{"compound": "trimolybdenum silicide", "space_group": "Pm-3n, cubic", "system": "P_i, lowest-energy site, P referenced to PH3 with H2 as by-product", "method": "r2SCAN+rVV10 on rescaled r2SCAN geometries", "remark": "not checked against measurements", "solution energy without ZPE correction [eV]": 5.34, "heat of solution with the ZPE correction calculated in r2SCAN [eV]": 5.17}